First-principles data

formula, case, theory, remark, result
"amorphous mixed oxide of indium, gallium and zinc in the atomic proportions 5:1:3", "Ga atom (bonded to 4 O; 3.72 Å from the defect) at an O vacancy holding one H (charge -1; as H on metal; the missing O was bonded to 2 In, 1 Ga and 1 Zn; nearest metals Ga at 2.0 Å, In at 2.2 Å, In at 2.2 Å, Zn at 2.3 Å and In at 3.4 Å)", LAK on r2SCAN geometries, "such values missed their lab check; a learned potential made the glass; it may ionize in a larger cell; metals trap two of the electrons, and in HSE06 such forms are almost never as stable as charge +1", C_Q(⁷¹Ga) 13.0 MHz
amorphous Ga2O3, "Ga atom (bonded to 4 O at 1.81 to 1.89 Å), sample 1, generated by quenching, no defect introduced", r2SCAN, such values missed their lab check; a learned potential made the glass, C_Q(⁷¹Ga) 19.4 MHz; quadrupolar asymmetry 0.28
"amorphous mixed oxide of indium, gallium and zinc in the atomic proportions 1:3:2", "Ga atom (bonded to 4 O at 1.85 to 1.90 Å), sample 4, generated by quenching, no defect introduced", HSE06 on r2SCAN geometries, such values missed their lab check; a learned potential made the glass, C_Q(⁷¹Ga) -9.4 MHz
low-density amorphous InGaZnO4 (4.75 g/cm³), "Ga atom (neighbours O at 1.85, 1.88 and 1.90 Å; H at 1.53 Å; nearest metal Ga at 2.97 Å; 1.53 Å from the defect) at interstitial H (charge -1; as H on metal; nearest metals Ga at 1.5 Å, In at 3.0 Å, Ga at 3.2 Å, Ga at 3.4 Å and Ga at 3.5 Å)", r2SCAN, such values missed their lab check; a learned potential made the glass; usually not the lowest form at this charge, C_Q(⁷¹Ga) -31.5 MHz; quadrupolar asymmetry 0.28
a-InGaO (In:Ga = 2:1), "Ga atom (bonded to 4 O; 3.10 Å from the defect) at an O vacancy (charge 0; the missing O was bonded to 2 In and 1 Ga; nearest metals In at 1.7 Å, In at 1.7 Å, Ga at 2.6 Å, Ga at 3.1 Å and Ga at 3.3 Å)", r2SCAN, such values missed their lab check; a learned potential made the glass; it may ionize in a larger cell, C_Q(⁷¹Ga) 18.0 MHz; quadrupolar asymmetry 0.55
"amorphous mixed oxide of indium, gallium and zinc in the atomic proportions 1:1:2", "Ga atom (bonded to 4 O; 3.69 Å from the defect) at interstitial H (charge +1; as a hydroxyl; nearest metals Zn at 2.3 Å, Zn at 2.6 Å, Zn at 2.6 Å, In at 2.7 Å and In at 2.8 Å)", LAK on r2SCAN geometries, such values missed their lab check; a learned potential made the glass, C_Q(⁷¹Ga) 13.2 MHz
"amorphous mixed oxide of indium, gallium and zinc in the atomic proportions 1:3:6", "Ga atom (bonded to 4 O; 3.78 Å from the defect) at an O vacancy (charge +2; the missing O was bonded to 1 Ga and 2 Zn; nearest metals Zn at 1.9 Å, Ga at 2.4 Å, Zn at 2.5 Å, Ga at 2.8 Å and Zn at 3.6 Å)", r2SCAN, such values missed their lab check; a learned potential made the glass, C_Q(⁷¹Ga) 16.5 MHz; quadrupolar asymmetry 0.55
"amorphous mixed oxide of indium, gallium and zinc in the atomic proportions 1:4:1", "Ga atom (bonded to 5 O; to 6 O without the defect; 2.25 Å from the defect) at an O vacancy holding one H (charge -1; as H on metal; the missing O was bonded to 3 Ga; nearest metals Ga at 1.8 Å, Ga at 2.0 Å, Ga at 2.3 Å, In at 2.8 Å and Ga at 2.9 Å)", HSE06 on r2SCAN geometries, "such values missed their lab check; a learned potential made the glass; metals trap two of the electrons, and in HSE06 such forms are almost never as stable as charge +1; includes a lasting rearrangement of the glass", C_Q(⁷¹Ga) -16.3 MHz
"amorphous mixed oxide of indium, gallium and zinc in the atomic proportions 2:1:1", "Ga atom (bonded to 4 O; 3.32 Å from the defect) at an O vacancy (charge 0; the missing O was bonded to 3 In and 1 Zn; nearest metals In at 1.8 Å, In at 2.0 Å, Zn at 2.1 Å, In at 2.6 Å and Ga at 3.3 Å)", LAK on r2SCAN geometries, "such values missed their lab check; a learned potential made the glass; the sign means little, as η is near 1", C_Q(⁷¹Ga) 10.2 MHz
a-GaZnO (Ga:Zn = 2:1), "Ga atom (bonded to 4 O; 3.81 Å from the defect) at an O vacancy (charge 0; the missing O was bonded to 3 Ga; nearest metals Ga at 1.4 Å, Ga at 1.6 Å, Ga at 2.3 Å, Zn at 3.2 Å and Ga at 3.3 Å)", LAK on r2SCAN geometries, such values missed their lab check; a learned potential made the glass, C_Q(⁷¹Ga) -12.4 MHz
a-GaZnO (Ga:Zn = 5:1), "Ga atom (bonded to 4 O at 1.80 to 1.92 Å), sample 1, generated by quenching, no defect introduced", LAK on r2SCAN geometries, such values missed their lab check; a learned potential made the glass, C_Q(⁷¹Ga) 17.0 MHz
a-InGaO (In:Ga = 1:1), "Ga atom (bonded to 6 O; 3.94 Å from the defect) at an O vacancy holding one H (charge +1; as H on metal; the missing O was bonded to 3 In and 1 Ga; nearest metals Ga at 1.9 Å, In at 2.2 Å, In at 2.5 Å, In at 2.8 Å and In at 3.2 Å)", r2SCAN, such values missed their lab check; a learned potential made the glass, C_Q(⁷¹Ga) -15.0 MHz; quadrupolar asymmetry 0.56